{"compound": "ScCoSi", "space_group": "Pnma, orthorhombic", "method": "r2SCAN", "largest site-resolved magnetic moment [μ_B]": 0.59, "magnetization [T]": 0.00, "magnitude of the spin polarisation P at the Fermi energy [%]": 0.00, "FM stabilisation energy against the most favourable competing order [meV per magnetic atom]": -6}